First-principles data

[r²SCAN] CCdMoNb in #164: ρ = 8.563 g cm⁻³, ⟨d_NN⟩ = 2.356 Å, lattice parameter a = 3.125 Å, c-axis lattice parameter = 14.37 Å, mean distance d_avg of the 12 nearest atoms from the Cd site = 3.082 Å